First-principles data

With r2SCAN+rVV10, we obtain for Au4PCl [P3] a net moment of 0.00 μB per atom. Calculations on BiSeO2 [P1] with r2SCAN+rVV10 yield a net moment of 0.00 μB per atom. With r2SCAN, we obtain for Fe4GeP3 [Pm] a density of 6.79 g/cm³, an energy above competing phases of 51 meV/atom, a cohesive energy of 4.39 eV/atom and a states at Fermi level of 0.40 per eV per atom. Calculations on SnMg4O5 [P4mm] with r2SCAN+rVV10 yield a volume of 10.8 Å³ per atom. Calculations on ZrGdO4 [Pbam] with r2SCAN+rVV10 yield a net moment of 0.00 μB per atom. Calculations on Co2LaAs3 [Pbcm] with r2SCAN+rVV10 yield a density of 7.79 g/cm³, an energy above competing phases of 109 meV/atom, a cohesive energy of 4.55 eV/atom and a states at Fermi level of 0.48 per eV per atom. With r2SCAN, we obtain for IrMgLiH6 [P-31c] a density of 3.64 g/cm³, an energy above competing phases of 100 meV/atom and a cohesive energy of 3.09 eV/atom. With r2SCAN, we obtain for Mn2Na3P3 [P-1] a largest atomic moment of 3.76 μB, a magnetisation of 0.00 T and a lead of parallel spins over the best other order of -543 meV per magnetic atom.